Within BEEF-vdW on rev-vdW-DF2 geometries, an ordered monolayer of the amine C12H27N (R-NH2 → RNH2*, R = dodecyl) on bare La2O3(0001) in its hexagonal polymorph (grafting density 2.99 molecules/nm², 2 per simulation cell) (remark: not checked against measurements) is found to have a ΔE_rxn per molecule (vs uncoated surface + gas, negative if favourable) of -1.26 eV.
An ordered monolayer of the amine C10H6F17N (R-NH2 → RNH2*, R = 1H,1H,2H,2H-perfluorodecyl) on bare rutile GeO2(110) (2.24 molecules per nm², 2 per cell) was studied in optB88-vdW on rev-vdW-DF2 geometries (remark: not checked against measurements; sensitive to the slab's thickness), where its ΔE_rxn per molecule (vs uncoated surface + gas, negative if favourable) equals -3.01 eV.